First-principles data

HSE06 hybrid DFT predicts that Ca₂Pt₃Rh (No. 166) has a calculated E_g of 0.00 eV. DFT (PBEsol) gives Ba2BiTaO6 (R-3) (+1% biaxial strain in the (10-10) plane) an E(ε) − E(0) of -0.263 meV per atom and an average in-plane stress (σ_xx + σ_yy)/2 (tensile > 0) of 0.960 GPa. HISS gives NaF (I4/mmm) a calculated E_g (direct) of 8.442 eV. When NaF (NaCl structure, Fm-3m) is measured, the band gap is 11.6 eV. r2SCAN meta-GGA predicts that TiO2-II (Pbcn) (+5.4% shear strain between [001] and [100]) has a lowest optical phonon frequency at Γ (imaginary shown as negative) of 143.2 1/cm, an average ε_∞ of 6.716 and a direction-averaged n(0) of 2.592. When unstrained TiO2 (phase not stated) is measured, the refractive index is 2.9 (at 488 nm, 298 K). When unstrained TiO2 (rutile, P42/mnm) is measured, the electronic permittivity is 7.33 (low temperature). HISS predicts that CsCl-type InLa (Pm-3m) has a calculated E_g of 0.00 eV. HSE06 hybrid DFT gives LaPt₄Pd (No. 216) a lowest optical phonon frequency at Γ (imaginary shown as negative) of 51.84 1/cm. OFR2 gives ZrVAl₂ (No. 139) a calculated E_g of 0.00 eV. r2SCAN meta-GGA gives Au2ZnGeTe2Se2 (P1) (remark: without LO-TO splitting) a highest phonon wavenumber at q = 0 (without LO–TO splitting) of 258 1/cm.